Calculated properties

formula & symmetry & case & method & remark & result \\
\hline
wurtzite ZnO & - & Te$_{\mathrm{O}}$ defect, net spin 0 μB at charge +2 and 1 μB at charge +1 & DD-r2SCAN & - & transition level ε(2+/1+) measured from the VBM 1.08 eV; transition level ε(2+/1+) measured down from the CBM 2.27 eV \\
an O vacancy holding one H in amorphous In-Ga-Sn oxide (In:Ga:Sn = 4:1:1) & - & Fermi level at the conduction band minimum, against ½O2 and ½H2 & r²SCAN & a learned potential made the glass; not checked against measurements; some of its traps are shallow in r2SCAN, and may ionise in a larger cell; at some sites another trap is over 1 eV lower & standard deviation of the formation energy over sites, charge state -1 0.59 eV \\
gas-phase protolysis Hf(N(CH3)2)4 + (CH3)2NNH2 → Hf(CH3N(CH3)NH)(N(CH3)2)3 + HN(CH3)2 & - & - & PBE0-D3(BJ)//ωB97X-D3(BJ) & the same calculation in ωB97M-V missed its lab check on activation energies & enthalpy of activation at 298 K (singlet pathway, from separated reactants) -24.3 kJ mol⁻¹ \\
rock-salt MgO & - & nearest-neighbor Ti$_{\mathrm{Mg}}$–V$_{\mathrm{Mg}}$ pair, charge +1, spin 1/2, about Cs symmetry, nucleus: Ti with 6 O at 1.87 to 2.11 Å, part of the defect, 4.57 Å from the atom with the most spin & r2SCAN on HSE06 geometries & HSE06, which gave the structure, may spread the hole too far & spin density integrated over the atom's Voronoi cell -0.001 electrons \\
gaseous ScI & - & name: scandium monoiodide & binary-encounter-Bethe (BEB) theory on G0W0 levels//ωB97X-D3(BJ) & not checked against measurements; a ground state's spin is unsure & electron-impact ionization rate constant (Maxwellian EEDF, T$_e$ = 2 eV) 1.8e-15 m³/s; electron-impact ionization rate constant (Maxwellian EEDF, T$_e$ = 3 eV) 8.9e-15 m³/s; electron-impact ionization rate constant (Maxwellian EEDF, T$_e$ = 5 eV) 3.7e-14 m³/s; electron-impact ionization rate constant (Maxwellian EEDF, T$_e$ = 10 eV) 1.3e-13 m³/s \\
clean GaAs(110) surface & - & O atom (bonded to O, and to As of the surface) of intact adsorbed O3, coverage 0.74 per nm² & HSE06 ΔSCF on r2SCAN+rVV10 geometries & its lab check passed, but had no case like this; at best metastable, as a reacted form is lower; a bond of the surface opens; less sure, as electrons probably drifted into a level that the hole pulls down & BE(O 1s) relative to E$_{vac}$ of the surface prior to adsorption (single-line experimental calibration) 537.14 eV \\
HfO2 & Pca21 & C on O's site next to Zr on Hf's site, charge -1, spin 1/2, on the O site with 4 Hf at a mean 2.18 Å, about C1 symmetry, nucleus: O with 3 Hf at 2.02 to 2.16 Å, 2.84 Å from the atom with the most spin & DD-PBE0 on HSE06 geometries & this charge is never the stable one; the electron may be partly the host's own & isotropic hyperfine parameter a for ¹⁷O -6.29 MHz; anisotropic ¹⁷O hyperfine coupling constant b (A∥ = a + 2b) -2.80 MHz; eQV_zz/h at the ¹⁷O nucleus 1.74 MHz; spin density integrated over the atom's Voronoi cell 0.016 electrons \\
monoclinic ZrO$_2$ & - & nearest-neighbor Nb$_{\mathrm{Zr}}$–F$_{\mathrm{i}}$ pair, charge -1, spin 1/2, about C1 symmetry, nucleus: Nb with 7 O at 1.97 to 2.39 Å, part of the defect and with the most spin & r2SCAN on HSE06 geometries & not checked against measurements; the sign means little, as η is near 1 & C$_Q$(⁹³Nb) -65.5 MHz \\
the reaction Ni(iPr-dad)2* → Ni(CH3CH(CH3)NCHCHNC(CH3)CH3)(iPr-dad)* + H* on Al/Ni-terminated NiAl(110) precovered with 8.5 H per nm² & - & 1.64 nm² cell, iPr-dad: 1,4-diisopropyl-1,4-diazabutadiene & rev-vdW-DF2 & - & stretched C-H bond length in the TS geometry (bond breaking) 1.87 Å; magnitude of the TS imaginary frequency with the slab atoms held fixed 337 cm⁻¹; net charge on the adsorbate at the saddle point (Bader partitioning) -0.35 e; ZPE correction to the forward barrier -0.18 eV \\
SiCl$_2$I$_2$* dissociation to SiCl$_2$I* and I* on NiSi(010) with mixed Ni/Si termination (indexed with b < a < c) & - & - & rev-vdW-DF2 & not checked against measurements & ΔE$_r$ (each adsorbed species calculated separately) -1.47 eV \\
surface reaction RuCl(CO)$_3$(ads) + AlH$_3$Cl(ads) → RuHCl(CO)$_3$(ads) + AlH$_2$Cl(ads) on Al/Ru-terminated RuAl(110) & - & - & rev-vdW-DF2 & this method puts whole depositions too far uphill & ΔE$_r$ (each adsorbed species calculated separately) -0.54 eV \\
2H-MoSe$_2$ (space group P63/mmc) with P replacing 1% of the Se atoms (3.2×10²⁰ cm⁻³) & - & bulk layered crystal, periodic array of neutral dopants, at the undoped r2SCAN+rVV10 lattice, no spin-orbit coupling & r2SCAN on r2SCAN+rVV10 geometries & the same calculation in HSE06 missed its lab check & optical mass m$_{opt}$ of the pristine host in the rigid-band approximation (RBA) at equivalent hole doping 0.960 m0; unscreened plasma energy of the undoped host in the rigid-band approximation at the same hole concentration 0.681 eV \\
rock-salt-structured CaO with Ca-site Be substitution (1 in 16 f.u.) & - & stress-free, space group R3m, pseudocubic axes a ≤ b ≤ c & LDA & the same calculation in PBEsol on the r2SCAN+rVV10 structure missed its lab check & electronic dielectric constant along a 3.82; electronic dielectric constant ε$_∞$ along b 3.82; optical dielectric constant along the c axis 3.82 \\
V_O + S near the interface of a-HfO$_2$ on a-In$_2$O$_3$ & - & 0.0 Å into the amorphous HfO2 from interface 1 & HSE06 & one site in one model; a metastable level; the glass itself may hold the carrier; this method missed its lab check & defect level (+1/0) above E$_V$ of a-In$_2$O$_3$ 1.25 eV \\
the reaction TaH3Cp2* → TaH3(Cp)* + (Cp)* on N-terminated ε-TaN(10-11) & - & - & optB88-vdW//rev-vdW-DF2 & this method puts whole depositions too far uphill; an adsorbate's ring lies on the surface, and has nearly left its metal & ΔE$_r$ (each adsorbed species calculated separately) -1.98 eV \\
fluorine-terminated bixbyite-type Y$_2$O$_3$(111) with a F surface density of 3.1 nm⁻² & - & reaction Y(OCH3)* + F* + CH3OH(g) → Y(OCH3)2* + HF(g) at a top Y atom (originally bonded to 3 O and 3 F), 1.94 nm² cell & r2SCAN+rVV10 & not checked against measurements & ΔE of ligand uptake 0.57 eV \\
vapor-phase conversion of ScBr$_3$ and SiF$_4$ into ScBr$_2$F and SiBrF$_3$ by exchange of ligands & - & - & r2SCAN-D4//ωB97X-D3(BJ) & not checked against measurements & enthalpy change from reactants to products at 298 K 45.1 kJ mol⁻¹ \\
unmodified tungsten (110) & - & ordered monolayer of the phosphonic acid C7H9O3P (R-PO(OH)2 → RPO3H* + ½ H2, R = benzyl) & BEEF-vdW on rev-vdW-DF2 geometries & not checked against measurements; a small difference, which magnifies errors & energy change per molecule added on taking the packing density from 3.54 to 4.04 per nm² (negative if energy is released) -2.3 eV; energy change per molecule added on taking the packing density from 4.04 to 4.72 per nm² (negative if energy is released) -1.2 eV \\
non-crystalline Ga$_2$O$_3$ & - & O atom (neighbours Ga at 1.86 Å (which has 4 O), Ga at 1.86 Å (4 O), Ga at 1.93 Å (4 O)), defect-free, quenched sample 6, 1 eV broadening, energy scale calibrated to ZnO's measured peak & LAK with a full core hole on r2SCAN geometries & not checked against measurements; a learned potential made the glass & O K-edge XANES peak height (absolute cross section, peak 1 of 2) 1.35 Mb; O K-edge XAS intensity at the top of peak 2 of 2 (as a cross section) 1.18 Mb \\
KTaO$_3$ & Pm$\bar{3}$m, #221 & cubic perovskite structure, in tension along [100], other stresses relaxed & RPBE & past the first instability in r2SCAN & true tensile stress at 15% strain 25.3 GPa; true tensile stress at 17.5% strain 26.2 GPa; true tensile stress at 20% strain 26.6 GPa; true tensile stress at 22.5% strain 26.6 GPa; true tensile stress at 25% strain 26.3 GPa; true tensile stress at 27.5% strain 25.8 GPa \\
unmodified silver (111) & - & ordered monolayer of the alcohol C4H10O (R-OH → RO* + ½ H2, R = butyl) & BEEF-vdW on rev-vdW-DF2 geometries & this kind of calculation missed its lab check & grafting density giving the lowest per-molecule energy (of 3.97, 4.63 and 5.56) 4.63 molecules/nm² \\
amorphous phase of In-Ga-Zn-O with 2:1:3 cation stoichiometry & - & O atom (bonded to 1 In and 3 Zn; 3.19 Å from the defect) at interstitial H (charge +1; as a hydroxyl; nearest metals Zn at 2.2 Å, Zn at 2.4 Å, Zn at 2.4 Å, Zn at 2.5 Å and Zn at 3.2 Å) & r²SCAN & not checked against measurements; a learned potential made the glass; includes a lasting rearrangement of the glass; without the cell's charged background, about 0.2 eV higher per unit of positive charge; with the core hole its sign may differ & O 1s BE shift (initial state only) vs. mean O BE of the defect-free film 0.23 eV; O 1s binding energy shift in the initial-state approximation, relative to the same atom without the defect 0.11 eV \\
Ta$_2$AlC & P6$_3$/mmc, #194 & Ir$_{\mathrm{Al}}$ defect & PBEsol on r2SCAN geometries & not checked against measurements & dissolution energy of Ir with elemental bulk Ir and Al as reference states 0.39 eV \\
oxidation of the Si–Si bond in the silicon cluster model Si(SiH$_3$)(OH)$_2$-SiH$_3$ by HO$_2$⁻ in aqueous solution & - & 2 further explicit waters, etchant at 1 mol/L, multistep oxidation & DLPNO-CCSD(T)/CBS//B3LYP-D4 plus ωB97M-V/SMD solvation & this method missed its lab check & ΔG‡ at 25 °C (maximum rise in G from the reactants or any prior minimum) 21.8 kJ mol⁻¹; log10 of the per-bond transition state theory rate in s⁻¹ at 25 °C in 1 M etchant 9.0 \\
tetragonal (P42/nmc) HfO2 with Lu on 6.25% of the cation sites and compensating vacancies on 1.56% of the O sites & - & clamped to the polar phase's (111) plane at +2% biaxial strain, in its own lowest orientation, one quasi-random Hf30Lu2O63 cell & HSE06 on r2SCAN+rVV10 geometries & the same calculation in r2SCAN+rVV10 missed its lab check; the tetragonal cell is distorted, and is tetragonal only on average & energy referenced to the polar Pca21 film 20.8 meV per formula unit \\
reaction Al(EtCp)(CH3)* → Al(CH3)* + (EtCp)* on Al-terminated Ni2Al3(10-11) & - & - & rev-vdW-DF2 & this method missed its lab check; an adsorbate's ring lies on the surface, and has nearly left its metal & forward activation barrier from the adsorbed reactant 0.11 eV \\
non-crystalline Ga-Zn oxide of metal composition Ga:Zn = 5:1 & - & O atom (bonded to 3 Ga and 1 Zn; to 2 Ga and 1 Zn without the defect; 2.72 Å from the defect) at interstitial H (charge -1; as a hydroxyl; nearest metals Ga at 2.4 Å, Ga at 2.5 Å, Ga at 2.5 Å, Ga at 2.6 Å and Zn at 2.6 Å) & r²SCAN & such values missed their lab check; a learned potential made the glass; metals trap two of the electrons; includes a lasting rearrangement of the glass; the sign means little, as η is near 1 & ¹⁷O quadrupolar coupling constant C_Q 2.79 MHz; electric-field-gradient (EFG) asymmetry η 0.99 \\
Ti$_2$AlC & P6$_3$/mmc, #194 & MAX-phase structure, in shear on (10-10) along [-12-10], other stresses relaxed & RPBE & - & shear force per unit deformed area at 21% shear strain 17.7 GPa; shear force per unit deformed area at 22.8% shear strain 17.6 GPa; shear force per unit deformed area at 24.5% shear strain 16.6 GPa \\
O vacancy with added H and F near the interface of orthorhombic Hf0.5Zr0.5O2(100) on amorphous SiO2 & - & 0.7 Å into the orthorhombic Hf0.5Zr0.5O2 from interface 1 & r²SCAN & one site in one model; its depth differs with its charge; not checked against measurements & E$_{bind}$ (free H and F atom reference, >0 = bound), q = 0 in both initial and final states 9.25 eV \\
Al$_2$O$_3$/GaN(0001) with F_N near the interface & - & 0.4 Å into the GaN from interface 1, the Ga face, (0001), of GaN against Al2O3 & r²SCAN & one site in one model; shallow levels aren't counted; includes a wider rearrangement of the stack & stable charge state at the VBM of GaN 2 e; favored charge state under n-type-limit conditions, E$_F$ = E$_C$ of GaN 0.00 e \\
scission of Al(CH$_3$)Br* into AlBr* and CH$_3$* on Al-terminated ZrAl$_3$ (110) in the D0₂₃ (ZrAl3-type) structure & - & - & harmonic transition-state theory on RPBE//rev-vdW-DF2 & - & decadic logarithm of the forward rate coefficient in s⁻¹ at 200 °C 7.6; decadic logarithm of the forward rate coefficient in s⁻¹ at 300 °C 8.4; decadic logarithm of the forward rate coefficient in s⁻¹ at 400 °C 9.0; log10 of the reverse rate constant in s⁻¹ at 300 °C, per site at unit coverages 11.0 \\
amorphous phase of In-Ga-Zn-O with 4:1:1 cation stoichiometry & - & Ga atom (neighbours O at 1.83, 1.89 and 1.91 Å; H at 1.60 Å; nearest metal Zn at 2.84 Å; 1.6 Å from the defect) at interstitial H (charge -1; as H on metal; nearest metals Ga at 1.6 Å, Zn at 1.8 Å, In at 2.5 Å, Zn at 2.7 Å and Ga at 3.1 Å) & HSE06 on r2SCAN geometries & such values missed their lab check; a learned potential made the glass; usually not the lowest form at this charge; includes a lasting rearrangement of the glass & C_Q(⁷¹Ga) 32.3 MHz; electric-field-gradient (EFG) asymmetry η 0.17 \\